Computed values

Calculations on Ag$_{6}$Au$_{2}$Zn [C2/m] with DFT (r2SCAN) yield an absorption of a small sphere in water (400 to 700 nm) of 34 μm²/μm³ and an absorption of a small sphere in water (700 to 1350 nm) of 1.2 μm²/μm³.
With r2SCAN shifted to the HSE06 gap, we obtain for GaS$_{4}$SrY [P2$_{1}$/m] a refractive index at 589 nm (along b) of 2.36, a refractive index at 589 nm (at 40° from c) of 2.39 and a refractive index at 589 nm (at 23° from a) of 2.44.
Calculations on O$_{6}$PaSiV [P312] with DFT (r2SCAN) yield an energy above hull of 95 meV/atom, a cohesive energy of 6.80 eV/atom, a density of 6.82 g/cm³ and a formation energy with spin-orbit coupling of -3.172 eV/atom.
Calculations on CoMnNb [Imma] with DFT (r2SCAN) yield a unscreened plasma energy of free electrons of 3.31 eV, a least unscreened plasma energy over polarisations of 3.23 eV, a lowest plasmon of 9.47 eV, a sunlight absorbed by an opaque piece of 38 %, a daylight through a 10 nm film of 13 % and a width of hyperbolic range of 0.00 eV.
With DFT (r2SCAN), we obtain for AuCa$_{2}$Ga$_{3}$Zn$_{4}$ [P$\bar{4}$m2] a volume of 19 Å³/atom.
With DFT (r2SCAN), we obtain for Al$_{7}$Au$_{2}$Y$_{3}$ [R$\bar{3}$m] a nearest neighbours (Au–Al) of 2.65 Å, a nearest neighbours (Al–Al) of 2.71 Å, a nearest neighbours (Y–Al) of 3.18 Å and a nearest neighbours (Y–Au) of 3.20 Å.
With DFT (r2SCAN), we obtain for Ag$_{3}$Al$_{4}$La$_{2}$Zn [P$\bar{4}$m2] a wavelength (dip in reflectance) of 700 nm and a reflectance (dip in reflectance) of 47 %.
With DFT (r2SCAN), we obtain for AgCuTi$_{4}$ [P4/mmm] (remark: metallic, and in good metals electrons carry most of the heat) an electronic thermal conductivity by Wiedemann Franz at 300 K of 18 W/(m K), a bulk over shear modulus of 2.38, a longitudinal sound speed of 5.65 km/s, a transverse sound speed of 2.93 km/s, a mean sound speed of 3.28 km/s, a Debye temperature of 387 K and a minimum lattice thermal conductivity of 1.0 W/(m K).
With DFT (r2SCAN), we obtain for Ga$_{9}$Pd$_{3}$Sr$_{2}$ [C2/c] a mean Bader basin volume (Sr) of 17.4 Å³, a mean Bader basin volume (Pd) of 20.6 Å³ and a mean Bader basin volume (Ga) of 17.4 Å³.
With DFT (r2SCAN), we obtain for MgAlVS4 [Imma] an energy above hull of 38 meV/atom, a cohesive energy of 4.46 eV/atom and a density of 2.87 g/cm³.
Calculations on YbPu(BO3)2 [R-3] with r2SCAN+U yield an energy of formation of -3.2 eV/atom.
With DFT (r2SCAN), we obtain for Au$_{2}$Ga$_{2}$MgY [P$\bar{3}$m1] a computed band gap with spin-orbit coupling of 0.00 eV.
With DFT (r2SCAN), we obtain for AsSe$_{3}$Ta$_{3}$ [P6$_{3}$/m] an interband ε2 (0.5 eV) of 31, an interband ε2 (0.75 eV) of 18, an interband ε2 (1 eV) of 13, an interband ε2 (1.25 eV) of 14, an interband ε2 (1.5 eV) of 16 and an interband ε2 (2 eV) of 14.
Calculations on Al$_{5}$Ir$_{4}$Pd [P4/mmm] with DFT (r2SCAN) yield a volume of 14 Å³/atom.
Calculations on double perovskite Ba$_{2}$O$_{6}$ReY with DFT (r2SCAN) yield a bulk modulus of 154 GPa.
With r2SCAN+U shifted to the HSE06 gap, we obtain for Sr₃FeMoO₇ [No. 107] a computed onset above band gap of 0.93 eV, an onset of direct absorption at 10 per μm of 2.91 eV, a direct absorption at 589 nm of 0.19 per μm and an efficiency of an ideal solar cell 0.5 μm thick by direct absorption of 9.6 %.